Computed values

| compound | space group | system | theory | remark | result |
|---|---|---|---|---|---|
| 4H-SiC | P6₃mc, #186 | rhenium substituting for silicon, 4H polytype, charge +2, spin 1/2, on the quasi-cubic site of Si, about C1 symmetry, nucleus: Si with 4 C at 1.86 to 1.93 Å, 3.11 Å from the atom with the most spin | PBEsol on HSE06 geometries | - | Voronoi spin population of the atom 0.015 electrons |
| monoclinic HfO₂ | P2₁/c, #14 | pair made of lutetium substituting for hafnium and fluorine substituting for oxygen, charge -1, spin 1/2, on the O site with 3 Hf at a mean 2.08 Å, about C1 symmetry, nucleus: Lu with 6 O at 2.14 to 2.32 Å and 1 F at 2.23 Å, part of the defect, 4.22 Å from the atom with the most spin | DD-PBE0 on HSE06 geometries | - | Voronoi spin population of the atom 0.000 electrons |
| monoclinic ZrO₂ | P2₁/c, #14 | pair made of scandium substituting for zirconium and niobium substituting for zirconium, charge -1, spin 1/2, about C1 symmetry, nucleus: Zr with 7 O at 2.06 to 2.27 Å, 3.32 Å from the atom with the most spin | HSE06 hybrid DFT | - | Voronoi spin population of the atom 0.000 electrons; net s-electron spin within the atom's projector augmented-wave sphere 0.001 electrons |
| alpha-quartz SiO₂ | - | pair made of interstitial oxygen and sulfur substituting for oxygen, charge -1, spin 1/2, about C1 symmetry, nucleus: Si with 4 O at 1.64 to 1.77 Å and 1 S at 2.09 Å, 2.09 Å from the atom with the most spin | HSE06 hybrid DFT | this charge is never the stable one | Voronoi spin population of the atom -0.005 electrons; net s-electron spin within the atom's projector augmented-wave sphere -0.002 electrons; integrated p spin density inside the atomic PAW sphere -0.003 electrons; d-orbital spin population in the atom's PAW sphere -0.001 electrons |
| cubic Y2O3 | Ia-3 | Mn on Y's site, charge -1, spin 5/2, on the Y site with 6 O at a mean 2.28 Å, about S6 symmetry, nucleus: Mn with 6 O at 2.30 Å, part of the defect and with the most spin | HSE06 hybrid DFT | - | Voronoi spin population of the atom 4.718 electrons; net s-electron spin within the atom's projector augmented-wave sphere 0.021 electrons; integrated p spin density inside the atomic PAW sphere 0.017 electrons; d-orbital spin population in the atom's PAW sphere 4.564 electrons |
| hexagonal La2O3 | P-3m1 | F on O's site next to Si on La's site, charge +1, spin 1/2, on the O site with 6 La at a mean 2.73 Å, about C1 symmetry, nucleus: La with 7 O at 2.34 to 2.79 Å, 3.85 Å from the atom with the most spin | DD-PBE0 on HSE06 geometries | this charge is never the stable one; the cell is far too small for this state | Voronoi spin population of the atom 0.005 electrons |
| Si | - | pair made of lithium at an interstitial site and substitutional zinc, charge 0, spin 1/2, about C1 symmetry, nucleus: Si with 3 Si at 2.33 to 2.37 Å, 1 Zn at 2.50 Å and 1 Li at 2.68 Å, with the most spin | DD-PBE0 on HSE06 geometries | probably depends on the cell's size | Voronoi spin population of the atom 0.146 electrons |
| tetragonal TiSrO₃ | I4/mcm, #140 | manganese substituting for titanium, charge -2, spin 5/2, about Ci symmetry, nucleus: Mn with 6 O at 2.08 to 2.09 Å, part of the defect and with the most spin | HSE06 hybrid DFT | some of the distortion may be the host's own | Voronoi spin population of the atom 4.501 electrons; net s-electron spin within the atom's projector augmented-wave sphere 0.018 electrons; integrated p spin density inside the atomic PAW sphere 0.022 electrons; d-orbital spin population in the atom's PAW sphere 4.432 electrons |
| ordered Hf₀.₅Zr₀.₅O₂ | Pc, #7 | pair made of silicon substituting for hafnium and fluorine substituting for oxygen, polar orthorhombic phase, Hf and Zr in alternate (001) planes, charge 0, spin 1/2, on the O site with 2 Hf and 1 Zr at a mean 2.11 Å, about C1 symmetry, nucleus: F with 1 Hf at 2.07 Å and 1 Zr at 2.19 Å, part of the defect, 2.64 Å from the atom with the most spin | PBEsol on HSE06 geometries | this charge is never the stable one | Voronoi spin population of the atom 0.039 electrons |
| GaN | - | pair made of manganese substituting for gallium and cadmium substituting for gallium, charge -1, spin 2, about Cs symmetry, nucleus: Mn with 4 N at 1.87 to 2.01 Å, part of the defect and with the most spin | PBEsol on HSE06 geometries | - | Voronoi spin population of the atom 3.540 electrons |
| α-Al2O3 | R-3c | C on Al's site next to La on Al's site, charge +2, spin 1/2, about C1 symmetry, nucleus: La with 11 O at 2.14 to 3.05 Å, part of the defect, 2.14 Å from the atom with the most spin | HSE06 hybrid DFT | - | Voronoi spin population of the atom 0.044 electrons; net s-electron spin within the atom's projector augmented-wave sphere 0.004 electrons; integrated p spin density inside the atomic PAW sphere 0.027 electrons; d-orbital spin population in the atom's PAW sphere 0.014 electrons; f component of the site's PAW-sphere spin magnetisation 0.005 electrons |
| cassiterite (SnO₂) | - | pair made of aluminum substituting for tin and aluminum substituting for tin, charge 0, spin 1, about C1 symmetry, nucleus: Al with 6 O at 1.84 to 2.12 Å, part of the defect, 2.12 Å from the atom with the most spin | DD-PBE0 on HSE06 geometries | - | Voronoi spin population of the atom -0.013 electrons |
| wurtzite AlN | P63mc | Hf on Al's site next to a vacancy of Al, charge +1, spin 3/2, about Cs symmetry, nucleus: Hf with 4 N at 1.96 to 2.07 Å, part of the defect, 4.47 Å from the atom with the most spin | r²SCAN on HSE06 geometries | the ground state is unsure | Voronoi spin population of the atom -0.004 electrons |